First-principles data

## amorphous In-Ga-Zn-O (In:Ga:Zn = 2:2:1), O atom (of a hydroxyl; neighbours Zn at 1.99 Å (which has 4 O), In at 2.16 Å (6 O), In at 2.51 Å (6 O); H at 0.971 Å; 0.97 Å from the defect) at interstitial H (charge +1; as a hydroxyl; nearest metals Zn at 2.3 Å, In at 2.5 Å, Zn at 2.6 Å, In at 2.6 Å and In at 2.8 Å), 1 eV broadening, energy scale calibrated to ZnO's measured peak
LAK with a full core hole on r2SCAN geometries results
remark: such values missed their lab check; a learned potential made the glass
O K-edge onset energy (σ = 0.25 Mb): 533.72 eV
O K-edge XAS centroid (528–548 eV): 539.14 eV
E_peak (O K-edge XAS, peak 1 of 2): 535.8 eV
photon energy of O K-edge absorption peak 2 of 2: 539.0 eV

## amorphous In-Ga-Zn-O (In:Ga:Zn = 5:1:6), O atom (neighbours Zn at 1.94 Å (which has 4 O), In at 2.16 Å (6 O), In at 2.20 Å (5 O)), defect-free, quenched sample 1, 1 eV broadening, energy scale calibrated to ZnO's measured peak
r2SCAN with half a core hole results
remark: such values missed their lab check; a learned potential made the glass
O K-edge onset energy (σ = 0.25 Mb): 530.72 eV
O K-edge XAS centroid (528–548 eV): 538.23 eV
E_peak (O K-edge XAS, peak 1 of 4): 532.9 eV
photon energy of O K-edge absorption peak 2 of 4: 536.1 eV
O K-edge absorption peak energy (3rd of 4 peaks): 540.0 eV
O K-edge XANES peak energy (peak 4 of 4): 542.2 eV

## InGaZnO₄ in the amorphous phase, mean spectrum of 64 random O atoms, defect-free, 1 eV broadening, energy scale calibrated to ZnO's measured peak
r2SCAN with a full core hole results
remark: such values missed their lab check; a learned potential made the glass
O K-edge onset energy (σ = 0.25 Mb): 532.07 eV
O K-edge XAS centroid (528–548 eV): 538.56 eV
O K-edge absorption peak energy (single peak): 534.4 eV

## amorphous ternary oxide containing indium and zinc in a mole ratio of 1 to 1, O atom (neighbours Zn at 1.98 Å (which has 5 O), Zn at 2.05 Å (4 O), In at 2.08 Å (6 O), In at 2.11 Å (5 O)), defect-free, quenched sample 2, 1 eV broadening, energy scale calibrated to ZnO's measured peak
r2SCAN with half a core hole results
remark: such values missed their lab check; a learned potential made the glass
O K-edge onset energy (σ = 0.25 Mb): 531.95 eV
O K-edge XAS centroid (528–548 eV): 538.87 eV
E_peak (O K-edge XAS, peak 1 of 3): 533.5 eV
photon energy of O K-edge absorption peak 2 of 3: 535.0 eV
O K-edge absorption peak energy (3rd of 3 peaks): 538.6 eV

## amorphous In-Ga-Zn oxide (In:Ga:Zn = 1:3:6), hydroxyl's O at interstitial H (charge +1)
LAK with a full core hole on r2SCAN geometries results
remark: such values missed their lab check; a learned potential made the glass; some sites aren't minima in HSE06; some sites include a lasting rearrangement of the glass
3-site average of the K-shell photoabsorption threshold E_th of O in 3-fold Zn coordination (0.25 Mb crossing, 1 eV smearing, calibrated to the experimental ZnO peak position): 533.71 eV
normalized first moment of the O K-edge absorption spectrum over 528–548 eV (1 eV broadening, calibrated to the measured ZnO peak, 15-site average): 539.46 eV
O K-edge XANES centroid energy (min. of 15 sites, range 528–548 eV, broadening 1 eV, calibrated to the expt. ZnO peak): 538.98 eV
centre of gravity of the oxygen K-edge X-ray absorption from 528 to 548 eV, with 1 eV broadening and the energy scale set by the measured ZnO peak, largest of 15 site values: 539.88 eV
1σ of the O K-edge XANES centroid (N = 15 sites): 0.29 eV
spectral centroid E_c of the O K-edge absorption over 528–548 eV at 1 eV broadening, calibrated using the measured ZnO peak and averaged over the 3 sites with 1 Ga + 1 Zn coordination: 539.53 eV

## amorphous In-Ga-Zn-O (In:Ga:Zn = 4:1:1), O atom (neighbours Ga at 1.94 Å (which has 5 O), Zn at 2.05 Å (4 O), In at 2.21 Å (5 O), In at 2.23 Å (6 O); 2.57 Å from the defect) at an O vacancy (charge +2; the missing O was bonded to 3 In and 1 Zn; nearest metals Zn at 2.1 Å, In at 2.4 Å, In at 2.7 Å, In at 2.8 Å and Ga at 3.2 Å), 1 eV broadening, energy scale calibrated to ZnO's measured peak
LAK with a full core hole on r2SCAN geometries results
remark: such values missed their lab check; a learned potential made the glass; includes a lasting rearrangement of the glass
O K-edge onset energy (σ = 0.25 Mb): 531.77 eV
O K-edge XAS centroid (528–548 eV): 538.23 eV
E_peak (O K-edge XAS, peak 1 of 2): 534.3 eV
photon energy of O K-edge absorption peak 2 of 2: 539.3 eV

## amorphous In-Ga-Zn-O (In:Ga:Zn = 1:2:1), O atom (neighbours Ga at 1.85 Å (which has 4 O), Ga at 1.96 Å (5 O), Zn at 2.08 Å (5 O), In at 2.19 Å (5 O)), defect-free, quenched sample 2, 1 eV broadening, energy scale calibrated to ZnO's measured peak
r2SCAN with a full core hole results
remark: such values missed their lab check; a learned potential made the glass
O K-edge onset energy (σ = 0.25 Mb): 532.66 eV
O K-edge XAS centroid (528–548 eV): 538.97 eV
E_peak (O K-edge XAS, peak 1 of 3): 535.2 eV
photon energy of O K-edge absorption peak 2 of 3: 537.6 eV
O K-edge absorption peak energy (3rd of 3 peaks): 540.9 eV

## amorphous ternary oxide containing indium and gallium in a mole ratio of 3 to 1, O atom (neighbours In at 2.08 Å (which has 5 O), In at 2.08 Å (5 O), In at 2.13 Å (6 O)), defect-free, quenched sample 2, 1 eV broadening, energy scale calibrated to ZnO's measured peak
LAK with a full core hole on r2SCAN geometries results
remark: such values missed their lab check; a learned potential made the glass
O K-edge onset energy (σ = 0.25 Mb): 531.25 eV
O K-edge XAS centroid (528–548 eV): 538.39 eV
E_peak (O K-edge XAS, peak 1 of 3): 532.8 eV
photon energy of O K-edge absorption peak 2 of 3: 539.6 eV
O K-edge absorption peak energy (3rd of 3 peaks): 543.7 eV

## amorphous In-Zn oxide (In:Zn = 1:3), O atom (neighbours Zn at 1.94 Å (which has 4 O), Zn at 1.99 Å (4 O), Zn at 2.00 Å (4 O), Zn at 2.22 Å (5 O)), defect-free, quenched sample 2, 1 eV broadening, energy scale calibrated to ZnO's measured peak
LAK with a full core hole on r2SCAN geometries results
remark: such values missed their lab check; a learned potential made the glass
O K-edge onset energy (σ = 0.25 Mb): 531.85 eV
O K-edge XAS centroid (528–548 eV): 538.28 eV
E_peak (O K-edge XAS, peak 1 of 3): 534.0 eV
photon energy of O K-edge absorption peak 2 of 3: 541.7 eV
O K-edge absorption peak energy (3rd of 3 peaks): 543.8 eV

## amorphous In-Ga-Zn-O (In:Ga:Zn = 3:1:2), O atom (neighbours Zn at 1.89 Å (which has 4 O), Zn at 1.99 Å (5 O), In at 2.15 Å (5 O), In at 2.39 Å (4 O); 3.57 Å from the defect) at an O vacancy (charge 0; the missing O was bonded to 2 In and 1 Ga; nearest metals In at 1.7 Å, In at 1.9 Å, Ga at 2.3 Å, In at 3.3 Å and In at 3.7 Å), 1 eV broadening, energy scale calibrated to ZnO's measured peak
r2SCAN with half a core hole results
remark: such values missed their lab check; a learned potential made the glass; it may ionize in a larger cell
O K-edge onset energy (σ = 0.25 Mb): 531.38 eV
O K-edge XAS centroid (528–548 eV): 538.62 eV
E_peak (O K-edge XAS, peak 1 of 4): 533.8 eV
photon energy of O K-edge absorption peak 2 of 4: 538.1 eV
O K-edge absorption peak energy (3rd of 4 peaks): 540.4 eV
O K-edge XANES peak energy (peak 4 of 4): 547.2 eV

## amorphous In-Ga-Zn-O (In:Ga:Zn = 5:1:3), random O atom, defect-free
r2SCAN with a full core hole results
remark: such values missed their lab check; a learned potential made the glass
average O K-edge XAS onset for the 3 atoms with 2 In and 1 Zn nearest neighbors (σ_abs = 0.25 Mb, 1 eV broadening, calibrated against the measured peak of ZnO): 531.18 eV
average O K-edge XAS onset for the 7 atoms with 2 In and 2 Zn nearest neighbors (σ_abs = 0.25 Mb, 1 eV broadening, calibrated against the measured peak of ZnO): 531.85 eV
4-site average of the K-shell photoabsorption threshold E_th of O in 3-fold In coordination (0.25 Mb crossing, 1 eV smearing, calibrated to the experimental ZnO peak position): 531.27 eV
average O K-edge XAS onset for the 5 atoms with 3 In and 1 Zn nearest neighbors (σ_abs = 0.25 Mb, 1 eV broadening, calibrated against the measured peak of ZnO): 531.65 eV
normalized first moment of the O K-edge absorption spectrum over 528–548 eV (1 eV broadening, calibrated to the measured ZnO peak, 32-site average): 538.39 eV
O K-edge XANES centroid energy (min. of 32 sites, range 528–548 eV, broadening 1 eV, calibrated to the expt. ZnO peak): 537.93 eV

## amorphous In-Ga-Zn-O (In:Ga:Zn = 1:1:2), O atom (neighbours Zn at 1.94 Å (which has 4 O), In at 2.13 Å (5 O), In at 2.27 Å (4 O), In at 2.38 Å (5 O); 3.78 Å from the defect) at an O vacancy (charge 0; the missing O was bonded to 2 In and 1 Ga; nearest metals In at 2.0 Å, In at 2.4 Å, Ga at 2.6 Å, Zn at 3.1 Å and In at 3.8 Å), 1 eV broadening, energy scale calibrated to ZnO's measured peak
r2SCAN with half a core hole results
remark: such values missed their lab check; a learned potential made the glass
O K-edge onset energy (σ = 0.25 Mb): 530.89 eV
O K-edge XAS centroid (528–548 eV): 538.15 eV
E_peak (O K-edge XAS, peak 1 of 4): 532.5 eV
photon energy of O K-edge absorption peak 2 of 4: 534.5 eV
O K-edge absorption peak energy (3rd of 4 peaks): 537.4 eV
O K-edge XANES peak energy (peak 4 of 4): 546.1 eV